DFT results

amorphous InGaZnO4, In atom (bonded to 6 O; 2.81 Å from the defect) at an O vacancy holding two H (charge +2; as one H on metal and a hydroxyl; the missing O was bonded to 1 In, 1 Ga and 1 Zn; nearest metals Ga at 1.8 Å, In at 2.4 Å, Zn at 2.5 Å, Zn at 3.0 Å and Ga at 3.6 Å) | HSE06 on r2SCAN geometries (remark: such values missed their lab check, which had only other elements; a learned potential made the glass) | quadrupole coupling C_Q of ¹¹⁵In: -139 MHz
amorphous In2O3, In atom (neighbours O at 2.05, 2.14, 2.15, 2.35 and 2.55 Å; H at 1.84 Å; nearest metal In at 3.18 Å; 1.84 Å from the defect) at interstitial H (charge -1; as H on metal; nearest metals In at 1.8 Å, In at 2.0 Å, In at 2.8 Å, In at 3.2 Å and In at 3.3 Å) | LAK on r2SCAN geometries (remark: such values missed their lab check, which had only other elements; a learned potential made the glass; usually not the lowest form at this charge; the sign means little, as η is near 1) | quadrupole coupling C_Q of ¹¹⁵In: 266 MHz | field-gradient asymmetry η: 0.98